{"formula": "BaSn2Te3", "sg": "P-3m1", "xc": "r²SCAN", "non-SOC r2SCAN band gap [eV]": 0.94}
{"formula": "RbSrCoH6", "sg": "F-43m", "xc": "r²SCAN", "non-SOC r2SCAN band gap [eV]": 2.35}
{"formula": "C13H19F2NO5", "sg": "P-1", "xc": "r²SCAN", "non-SOC r2SCAN band gap [eV]": 3.39}
{"formula": "Ga2AlAsTe3", "sg": "Cm", "xc": "r²SCAN", "non-SOC r2SCAN band gap [eV]": 0.49}
{"formula": "Cs2LiLaI6", "sg": "P-3m1", "xc": "r²SCAN", "non-SOC r2SCAN band gap [eV]": 3.48}
{"formula": "AgBiZnF6", "sg": "P-31c", "xc": "r²SCAN", "non-SOC r2SCAN band gap [eV]": 3.19}
{"formula": "Ra2GaGeN", "sg": "P21/m", "xc": "r²SCAN", "non-SOC r2SCAN band gap [eV]": 0.22}
{"formula": "K4CdV5O15Cl", "sg": "P4", "xc": "r²SCAN", "non-SOC r2SCAN band gap [eV]": 2.42}
{"formula": "Ag2PbSeS", "sg": "I4cm", "xc": "r²SCAN", "non-SOC r2SCAN band gap [eV]": 0.80}
{"formula": "CsScGe2Br8", "sg": "P-3", "xc": "r²SCAN", "non-SOC r2SCAN band gap [eV]": 2.76}
{"formula": "C14H12ClN3OS", "sg": "P-1", "xc": "r²SCAN", "non-SOC r2SCAN band gap [eV]": 2.47}
{"formula": "CdAlRhS4", "sg": "P4122", "xc": "r²SCAN", "non-SOC r2SCAN band gap [eV]": 1.82}
{"formula": "C5H6AgN3O3", "sg": "P1", "xc": "r²SCAN", "non-SOC r2SCAN band gap [eV]": 2.68}
{"formula": "NaLiS", "sg": "Pnma", "xc": "r²SCAN", "non-SOC r2SCAN band gap [eV]": 4.03}
{"formula": "Rb3K2TlBr6", "sg": "C2/m", "xc": "r²SCAN", "non-SOC r2SCAN band gap [eV]": 4.29}
{"formula": "C11H11NO4", "sg": "P-1", "xc": "r²SCAN", "non-SOC r2SCAN band gap [eV]": 2.29}